[r2SCAN + T-matrix] cubic carbon [Fd-3m, no. 227], substitutional Er dopant, net charge +1 e (remark: not checked against measurements; rough, as its electronic state depends on the k-points; its structure depends on the supercell's size): first (lowest) phonon-scattering resonance frequency, from phase shifts, whether sharp or broad = 2.7 THz